Calculated properties

Crystal & Space group & Method & Remark & Enthalpy of mixing ΔH$_{mix}$ from the P-6m2 end members WMoSe$_{4}$ and WMoS$_{4}$ [meV atom⁻¹] \\
\hline
WMoSeS$_{3}$ & #156 & rev-vdW-DF2 & doubtful: it includes the strain energy of another functional's geometry & -2.241 \\